Calculated properties

non-crystalline Co0.57B0.32P0.11 by DFT-r2SCAN (remark: a learned potential made the glass; this method failed its lab check) => lattice component of the thermal conductivity at 300 K 0.88 W/m·K
non-crystalline Zn0.4Sn0.39Mg0.21O1.39 by r²SCAN+rVV10 (remark: a learned potential made the glass) => harmonic lattice specific heat C_V at 500 K 0.539 kJ/(kg K), harmonic lattice specific heat C_V at 600 K 0.556 kJ/(kg K)